Computed values

We ran harmonic transition-state theory on RPBE//rev-vdW-DF2 on the reaction AlCpCl2* → AlCl2* + (Cp)* on Al-terminated Al3Ti(110) (remark: the saddle has no imaginary mode on a rigid slab) and found that its log10(k$_{f}$/s⁻¹) at 200 °C is 7.5, its log10(k$_{f}$/s⁻¹) at 300 °C is 8.5, its log10(k$_{f}$/s⁻¹) at 400 °C is 9.2, its log10 of the site-normalized backward rate constant in s⁻¹ at unit coverages, 300 °C is 7.8 and its log₁₀ of the surface reaction probability per collision from the gas phase at 300 °C is -1.8.
When the reaction 1/2 [RhCl(PF3)2]2(g) + 1/4 N2H4(g) → Rh(s) + 2 PF3(g) + 1/4 N2(g) + HCl(g) is calculated with optB88-vdW//rev-vdW-DF2 (remark: this method missed its lab check, putting depositions too far uphill), the electronic energy of reaction is 1.05 eV, the ΔG at 200 °C with each gas at 1 bar is -1.05 eV, the ΔG at 300 °C with each gas at 1 bar is -1.43 eV and the ΔG at 400 °C with each gas at 1 bar is -1.81 eV.